{"compound": "Pb2SSe", "space_group": "Pmn21", "system": "(100) surface, 4.3 Å film", "method": "LDA", "remark": "doubtful: it includes the strain energy of another functional's geometry", "surface energy γ [J/m²]": 0.3}
{"compound": "Al4PAsSb2", "space_group": "Cm", "system": "(010) surface, 10.4 Å film", "method": "MS2", "remark": "doubtful: it includes the strain energy of another functional's geometry", "surface energy γ [J/m²]": 0.7}